Calculated properties

Calculations on amorphous Si94Zr6 oxide with r2SCAN+rVV10 (remark: a learned potential made the glass) yield an average Born effective charge of O of -1.65 e, an average Born effective charge of Si of 3.24 e and an average Born effective charge of Zr of 4.00 e. Calculations on amorphous Ge8S83Se9 with r2SCAN+rVV10 (remark: a learned potential made the glass) yield an average Born effective charge of Ge of 2.36 e, an average Born effective charge of S of -0.25 e and an average Born effective charge of Se of 0.16 e. With r2SCAN+rVV10, we obtain for a-Al$_{2}$O$_{3}$-SrO-HfO$_{2}$ (molar ratio 40.8:31:28.2) (remark: a learned potential made the glass) an average Born effective charge of Al of 2.69 e, an average Born effective charge of Hf of 4.45 e, an average Born effective charge of O of -2.01 e and an average Born effective charge of Sr of 2.47 e. With r2SCAN+rVV10, we obtain for a-SnO$_{2}$-ZnO-WO$_{3}$-Ga$_{2}$O$_{3}$ (molar ratio 52.8:22.8:20.7:3.6) (remark: a learned potential made the glass) an average Born effective charge of Ga of 3.27 e, an average Born effective charge of O of -2.03 e, an average Born effective charge of Sn of 4.20 e, an average Born effective charge of W of 5.44 e and an average Born effective charge of Zn of 2.27 e. Calculations on a-Al$_{2}$O$_{3}$-La$_{2}$O$_{3}$-B$_{2}$O$_{3}$-SiO$_{2}$ (molar ratio 40.4:21.1:14:24.6) with r2SCAN+rVV10 (remark: a learned potential made the glass) yield an average Born effective charge of Al of 2.74 e, an average Born effective charge of B of 2.21 e, an average Born effective charge of La of 3.94 e, an average Born effective charge of O of -1.92 e and an average Born effective charge of Si of 3.15 e. With r2SCAN+rVV10, we obtain for amorphous Ta56Pb29Ti8Ge7 oxide (remark: a learned potential made the glass) an average Born effective charge of Ge of 3.92 e, an average Born effective charge of O of -2.47 e, an average Born effective charge of Pb of 3.22 e, an average Born effective charge of Ta of 5.88 e and an average Born effective charge of Ti of 4.62 e. With r2SCAN+rVV10, we obtain for a-SnO$_{2}$-Al$_{2}$O$_{3}$-Ga$_{2}$O$_{3}$ (molar ratio 56.1:22.3:21.6) (remark: a learned potential made the glass) an average Born effective charge of Al of 2.91 e, an average Born effective charge of Ga of 3.00 e, an average Born effective charge of O of -1.98 e and an average Born effective charge of Sn of 4.00 e. With r2SCAN+rVV10, we obtain for a-Hf$_{16.7}$Zr$_{12.4}$Mg$_{4.4}$Sr$_{2.9}$O$_{59.8}$N$_{3.8}$ (remark: a learned potential made the glass) an average Born effective charge of Hf of 4.93 e, an average Born effective charge of Mg of 2.16 e, an average Born effective charge of N of -3.16 e, an average Born effective charge of O of -2.50 e, an average Born effective charge of Sr of 2.66 e and an average Born effective charge of Zr of 4.97 e. Calculations on amorphous La62Si23Hf9Al6 oxide with r2SCAN+rVV10 (remark: a learned potential made the glass) yield an average Born effective charge of Al of 2.69 e, an average Born effective charge of Hf of 4.58 e, an average Born effective charge of La of 4.07 e, an average Born effective charge of O of -2.29 e and an average Born effective charge of Si of 3.17 e. Calculations on a-Se$_{57}$Ge$_{35}$Sb$_{8}$ with r2SCAN+rVV10 (remark: a learned potential made the glass) yield an average Born effective charge of Ge of 2.28 e, an average Born effective charge of Sb of 2.82 e and an average Born effective charge of Se of -1.80 e. Calculations on a-Y$_{0.38}$Al$_{0.34}$Hf$_{0.28}$O$_{0.75}$N$_{0.59}$ with r2SCAN+rVV10 (remark: a learned potential made the glass) yield an average Born effective charge of Al of 2.67 e, an average Born effective charge of Hf of 4.37 e, an average Born effective charge of N of -2.90 e, an average Born effective charge of O of -2.46 e and an average Born effective charge of Y of 3.76 e. Calculations on a-Si$_{0.92}$La$_{0.08}$O$_{0.52}$N$_{0.96}$ with r2SCAN+rVV10 (remark: a learned potential made the glass) yield an average Born effective charge of La of 3.99 e, an average Born effective charge of N of -2.37 e, an average Born effective charge of O of -2.00 e and an average Born effective charge of Si of 3.26 e. Calculations on amorphous Ti88Hf12 oxide with r2SCAN+rVV10 (remark: a learned potential made the glass) yield an average Born effective charge of Hf of 5.58 e, an average Born effective charge of O of -2.68 e and an average Born effective charge of Ti of 5.32 e. With r2SCAN+rVV10, we obtain for a-SiO$_{2}$-SrO (molar ratio 90:10) (remark: a learned potential made the glass) an average Born effective charge of O of -1.63 e, an average Born effective charge of Si of 3.18 e and an average Born effective charge of Sr of 2.38 e. With r2SCAN+rVV10, we obtain for amorphous In49Zn26Sn25 oxide (remark: a learned potential made the glass) an average Born effective charge of In of 3.26 e, an average Born effective charge of O of -2.11 e, an average Born effective charge of Sn of 4.01 e and an average Born effective charge of Zn of 2.15 e. Calculations on a-HfO$_{2}$-La$_{2}$O$_{3}$-Al$_{2}$O$_{3}$ (molar ratio 74.2:15.1:10.7) with r2SCAN+rVV10 (remark: a learned potential made the glass) yield an average Born effective charge of Al of 2.94 e, an average Born effective charge of Hf of 4.79 e, an average Born effective charge of La of 4.19 e and an average Born effective charge of O of -2.41 e. With r2SCAN+rVV10, we obtain for a-HfO$_{2}$-TeO$_{2}$ (molar ratio 32:68) (remark: a learned potential made the glass) an average Born effective charge of Hf of 5.11 e, an average Born effective charge of O of -2.22 e and an average Born effective charge of Te of 4.12 e. With r2SCAN+rVV10, we obtain for a-ZrO$_{2}$-Al$_{2}$O$_{3}$-TiO$_{2}$ (molar ratio 74.2:12.4:13.5) (remark: a learned potential made the glass) an average Born effective charge of Al of 3.11 e, an average Born effective charge of O of -2.46 e, an average Born effective charge of Ti of 4.73 e and an average Born effective charge of Zr of 5.12 e. Calculations on a-Si$_{0.64}$Mg$_{0.36}$O$_{1.02}$N$_{0.42}$ with r2SCAN+rVV10 (remark: a learned potential made the glass) yield an average Born effective charge of Mg of 2.07 e, an average Born effective charge of N of -2.13 e, an average Born effective charge of O of -1.82 e and an average Born effective charge of Si of 3.10 e. Calculations on amorphous Ge26S74 with r2SCAN+rVV10 (remark: a learned potential made the glass) yield an average Born effective charge of Ge of 2.42 e and an average Born effective charge of S of -0.85 e. With r2SCAN+rVV10, we obtain for a-As$_{43}$Te$_{30}$Ge$_{27}$ (remark: a learned potential made the glass) an average Born effective charge of As of -0.13 e, an average Born effective charge of Ge of 1.70 e and an average Born effective charge of Te of -1.33 e. Calculations on a-Ta$_{2}$O$_{5}$-ZrO$_{2}$-Al$_{2}$O$_{3}$ (molar ratio 33.1:49.6:17.3) with r2SCAN+rVV10 (remark: a learned potential made the glass) yield an average Born effective charge of Al of 3.14 e, an average Born effective charge of O of -2.37 e, an average Born effective charge of Ta of 5.83 e and an average Born effective charge of Zr of 5.18 e. Calculations on amorphous In2Ga2ZnO7 with r2SCAN+rVV10 (remark: a learned potential made the glass) yield an average Born effective charge of Ga of 2.95 e, an average Born effective charge of In of 3.23 e, an average Born effective charge of O of -2.07 e and an average Born effective charge of Zn of 2.13 e. Calculations on a-HfO$_{2}$-Ta$_{2}$O$_{5}$-BaO (molar ratio 67.5:20.5:12) with r2SCAN+rVV10 (remark: a learned potential made the glass) yield an average Born effective charge of Ba of 2.91 e, an average Born effective charge of Hf of 5.03 e, an average Born effective charge of O of -2.44 e and an average Born effective charge of Ta of 5.68 e. With r2SCAN+rVV10, we obtain for a-Si$_{0.55}$Al$_{0.45}$O$_{0.92}$N$_{0.57}$ (remark: a learned potential made the glass) an average Born effective charge of Al of 2.77 e, an average Born effective charge of N of -2.21 e, an average Born effective charge of O of -1.90 e and an average Born effective charge of Si of 3.20 e. Calculations on a-SiO$_{2}$-Al$_{2}$O$_{3}$-ZrO$_{2}$ (molar ratio 52.5:25:22.5) with r2SCAN+rVV10 (remark: a learned potential made the glass) yield an average Born effective charge of Al of 2.79 e, an average Born effective charge of O of -1.83 e, an average Born effective charge of Si of 3.28 e and an average Born effective charge of Zr of 4.49 e. With r2SCAN+rVV10, we obtain for a-SnO$_{2}$-SiO$_{2}$-In$_{2}$O$_{3}$ (molar ratio 60.2:32.3:7.5) (remark: a learned potential made the glass) an average Born effective charge of In of 3.27 e, an average Born effective charge of O of -1.92 e, an average Born effective charge of Si of 3.35 e and an average Born effective charge of Sn of 3.98 e. With r2SCAN+rVV10, we obtain for a-HfO$_{2}$-La$_{2}$O$_{3}$-Al$_{2}$O$_{3}$-Y$_{2}$O$_{3}$ (molar ratio 49.6:19.5:18:12.8) (remark: a learned potential made the glass) an average Born effective charge of Al of 2.79 e, an average Born effective charge of Hf of 4.71 e, an average Born effective charge of La of 4.13 e, an average Born effective charge of O of -2.36 e and an average Born effective charge of Y of 3.81 e. With r2SCAN+rVV10, we obtain for a-Sb$_{36}$Te$_{26}$Ge$_{24}$S$_{14}$ (remark: a learned potential made the glass) an average Born effective charge of Ge of 1.75 e, an average Born effective charge of S of -2.56 e, an average Born effective charge of Sb of 1.29 e and an average Born effective charge of Te of -2.07 e. With r2SCAN+rVV10, we obtain for a-La$_{0.61}$Al$_{0.39}$O$_{0.61}$N$_{0.59}$ (remark: a learned potential made the glass) an average Born effective charge of Al of 2.49 e, an average Born effective charge of La of 3.94 e, an average Born effective charge of N of -3.05 e and an average Born effective charge of O of -2.58 e. With r2SCAN+rVV10, we obtain for a-ZrO$_{2}$-HfO$_{2}$-TiO$_{2}$-La$_{2}$O$_{3}$ (molar ratio 40.8:36.6:17.8:4.7) (remark: a learned potential made the glass) an average Born effective charge of Hf of 5.09 e, an average Born effective charge of La of 4.38 e, an average Born effective charge of O of -2.55 e, an average Born effective charge of Ti of 4.68 e and an average Born effective charge of Zr of 5.17 e. With r2SCAN+rVV10, we obtain for a-Ta$_{2}$O$_{5}$-Al$_{2}$O$_{3}$-La$_{2}$O$_{3}$ (molar ratio 63:24:13) (remark: a learned potential made the glass) an average Born effective charge of Al of 3.14 e, an average Born effective charge of La of 4.37 e, an average Born effective charge of O of -2.28 e and an average Born effective charge of Ta of 5.62 e.